crystal	symmetry	theory	result
monoclinic BaCa3Zn4Sn4	Cm, no. 8	DFT (PBEsol)	average bond length from Ca to its 14 closest atoms 3.392 Å; average bond length from Ba to its 14 closest atoms 3.499 Å
Ca3Tl4Al2	C2/m	r2SCAN meta-GGA	average bond length from Ca to its 14 closest atoms 3.481 Å